Computed values

compound  space group  system  theory  remark  result
Ti3Mn3SnGe2  P-62m  double counting: fixed, bands: r2scan, kelvin: 600  r2SCAN+DMFT at 600 K with a fixed double counting, paramagnetic  -  paramagnetic DMFT band gap 0.0 eV; local magnetic moment at long times in dynamical mean-field theory 1.95 μB; instantaneous local moment from dynamical mean-field theory 2.67 μB
La2TbTiO6  P-62m  -  r2SCAN+U  4f moments left out  highest magnetic moment on any atom 0.11 μB
Mg8Fe2O11  P-3m1  -  r²SCAN  -  modulus of rigidity 71 GPa; Young's modulus of elasticity 174 GPa
Ti3C2  C2/m  -  r²SCAN  -  magnetic moment per atom 0.00 μ_B/atom
NiFeHfO5  P-1  -  r2SCAN+U  -  ρ_calc 7.18 g/cc
Co4Ni  P213  -  r²SCAN  -  formation energy 0.06 eV atom⁻¹
ZnIn2SnO6  Pna21  -  r2SCAN+rVV10  -  formation energy -1.83 eV atom⁻¹
Ti2W8Fe5  P42/mnm  -  PBEsol  -  atomic volume 13.8 Å3/atom
Co2GeO5  Pnnm  -  r2SCAN+U  -  atomic volume 11.6 Å3/atom
Sc3Mn2Si3  Cmcm  -  r²SCAN  -  modulus of rigidity 75 GPa; Young's modulus of elasticity 180 GPa
NiAl3Ge3  P-3m1  -  r²SCAN  -  ρ_calc 4.45 g/cc; E_compound − E_competing phases 101 meV atom⁻¹; atomization energy per atom 4.00 eV atom⁻¹; electronic density of states at the Fermi level N(E_F) 0.26 per eV per atom
CeReCl7  P42/mmc  -  HSE06  -  atomic volume 35.4 Å3/atom